Computed values

Calculations on tetragonal Cu4Nb5Si4 (I4/m) with phonons alone in r2SCAN, at 300 K yield a conduction-electron mean free path at 300 K calculated with r2SCAN plus any correction for spin-orbit interaction of 8.3 nm and a phonon contribution to the electrical resistivity at 300 K at the r2SCAN level, with any spin-orbit coupling (SOC) correction included of 35.77 micro-ohm cm.